According to PBE0-D3(BJ)/SMD//B3LYP-D4, the aqueous-phase reaction of H3PO4 with the cyclic silicon nitride cluster Si(NH2)2NH(SiH2NH) that breaks the Si–N bond of Si(NH2)2-NH (3 extra explicit H2O, [etchant] = 1 M, associative pathway) (remark: this method missed its lab check; in ωB97M-V/SMD it lies below a neighboring minimum, so is no barrier from that side) has a Gibbs energy of the second transition state relative to the separated reactants (2 H transfers, 25 °C) of -48.6 kJ/mol.
At the ωB97M-V/C-PCM//B3LYP-D4 level, Si–O bond cleavage in Si(OH)3-OSiH3 (SiO2 cluster model) by HF2⁻ and NH4⁺ in aqueous solution (with 3 extra water molecules treated explicitly, 1 mol L⁻¹ preassembled etchant, via an associative pathway) (remark: this method missed its lab check; in ωB97M-V/SMD it lies below a neighboring minimum, so is no barrier from that side) shows a Gibbs energy of the second transition state relative to the separated reactants (H transfer, 25 °C) of 32.1 kJ/mol.